We ran PBEsol ΔSCF on r²SCAN+rVV10 geometries on a C atom (in C6H14NSi; bonded to H, N and 2 C; one of 2 alike) of reacted SiH3(NiPr2) (split into C6H14NSi (on O and Ru) and 3 × H (on Ru)) on Ru(0001)-p(2×2)-O (θ = 1/4, hcp sites) (coverage 0.99 per nm²) (remark: not checked against measurements; other products may be lower; the hole is probably overscreened in this small cell) and found that its core-level C 1s binding-energy shift (relative to C bonded to H, N and 2 C in gaseous SiH3(NiPr2), after adding the adsorbate-free surface's work function) is -0.43 eV.
When a C atom (in C6H4N3; bonded to N and 2 C; one of 2 alike) of reacted benzotriazole (split into C6H4N3 (on Zr) and H (on O)) on hydroxylated monoclinic ZrO2(-111), with 4.5 bridging OH per nm² (coverage 0.75 per nm²) is calculated with HSE06 ΔSCF on r²SCAN+rVV10 geometries (remark: not checked against measurements; other products may be lower), the core-level C 1s binding-energy shift (relative to C bonded to N and 2 C in gaseous benzotriazole, 1.36, 1.39 and 1.41 Å from its heavy neighbours) is -1.58 eV.
When a C atom (bonded to 2 H, O and C) of intact adsorbed EtOH on HfO2(-111) (monoclinic, fluorinated, F coverage 18.3 nm⁻²) (coverage 0.76 per nm²) is calculated with r²SCAN ΔSCF on r²SCAN+rVV10 geometries (remark: not checked against measurements; the surface is metastable, as it has a lower form; a bond of the surface opens), the core-level C 1s binding-energy shift (relative to C bonded to 2 H, O and C in gaseous EtOH) is 0.53 eV, the initial-state part of the C 1s shift (relative to C bonded to 2 H, O and C in gaseous EtOH) is 1.73 eV and the final-state (screening) part of the C 1s shift (relative to C bonded to 2 H, O and C in gaseous EtOH) is -1.20 eV.
When a C atom (bonded to H and 2 C, and to O of the surface) of intact adsorbed benzene on (2×2) phase of fcc-site O on Ir(111) at 1/4 ML coverage (coverage 0.98 per nm²) is calculated with r²SCAN ΔSCF on r²SCAN+rVV10 geometries (remark: not checked against measurements; a bond of the surface opens), the core-level C 1s binding-energy shift (relative to C bonded to H and 2 C in gaseous C6H6, after adding the adsorbate-free surface's work function) is 0.78 eV, the initial-state part of the C 1s shift (relative to C bonded to H and 2 C in gaseous C6H6, after adding the adsorbate-free surface's work function) is 2.91 eV and the final-state (screening) part of the C 1s shift (relative to C bonded to H and 2 C in gaseous C6H6, after adding the adsorbate-free surface's work function) is -2.13 eV.
We ran PBEsol ΔSCF on r²SCAN+rVV10 geometries on a C atom (in CH3Ga; bonded to 3 H and Ga) of reacted GaMe3 (split into CH3Ga (on Rh) and 2 × CH3 (on Rh)) on bare Rh(111) surface (coverage 1.01 per nm²) (remark: not checked against measurements; other products may be lower) and found that its core-level C 1s binding-energy shift (relative to C bonded to 3 H and Ga in gaseous GaMe3, after adding the adsorbate-free surface's work function) is -0.55 eV.
When a C atom (in C6H16HfN2; bonded to 3 H and N; one of 2 alike) of the adsorbed product of the step O-H* + O-Hf(NEtMe)3* → (O)2Hf(NEtMe)2* + HNEtMe (earlier: Hf(NEtMe)4 binds at O-H and loses NEtMe as HNEtMe) on hydroxylated α-Al2O3(0001), with 15.3 bridging OH per nm² (coverage 0.73 per nm²) is calculated with HSE06 ΔSCF on r²SCAN+rVV10 geometries (remark: not checked against measurements; the product may have lower forms), the core-level C 1s binding-energy shift (relative to C bonded to 3 H and N in gaseous Hf(NEtMe)4) is -1.08 eV.
When a C atom (in C6H7; bonded to 3 C, and to Si of the surface) of reacted Pt(MeCp)Me3 (split into C8H13Pt (on Si) and CH3 (on Si)) on pristine p(2×2)-reconstructed Si(100) with buckled dimers (coverage 0.85 per nm²) is calculated with r²SCAN ΔSCF on r²SCAN+rVV10 geometries (remark: not checked against measurements; other products may be lower), the core-level C 1s binding-energy shift (relative to C bonded to 3 C and Pt in gaseous Pt(MeCp)Me3) is -0.69 eV, the initial-state part of the C 1s shift (relative to C bonded to 3 C and Pt in gaseous Pt(MeCp)Me3) is 0.81 eV and the final-state (screening) part of the C 1s shift (relative to C bonded to 3 C and Pt in gaseous Pt(MeCp)Me3) is -1.50 eV.
We ran r²SCAN ΔSCF on r²SCAN+rVV10 geometries on a C atom (bonded to 3 H and Al; one of 2 alike) of intact adsorbed AlMe2(OiPr) on bare, unpassivated amorphous InGaZnO4 (coverage 0.86 per nm²) (remark: not checked against measurements; one small patch, and a learned potential made the glass) and found that its core-level C 1s binding-energy shift (relative to C bonded to 3 H and Al in gaseous AlMe2(OiPr)) is -0.83 eV, its initial-state part of the C 1s shift (relative to C bonded to 3 H and Al in gaseous AlMe2(OiPr)) is 0.07 eV and its final-state (screening) part of the C 1s shift (relative to C bonded to 3 H and Al in gaseous AlMe2(OiPr)) is -0.90 eV.